DFT results

- tetragonal Hf3NbCN2 [I4mm]: PBEsol volume 13.0 Å³/atom
- hexagonal YCo4Al [P-6m2], rhodium incorporated on the cobalt sublattice (6-fold site), 1 in 24: r2SCAN+rVV10 density of states within about 0.4 eV of the Fermi level 0.760 states/eV per atom, spin polarisation near the Fermi level -48.52 %, net spin moment of the cell 32.26 μB, largest spin moment on one atom 1.805 μB
- tetragonal HfAuAg [P4/mmm], (110) facet, 5.0 Å film: HSE06 work function 4.44 eV
- monoclinic MgZrTa2O8 [P2], nitrogen incorporated on the oxygen sublattice (site 2 of 4), 1 in 16: N12 (remark: doubtful) calculated widest gap near the Fermi level 2.231 eV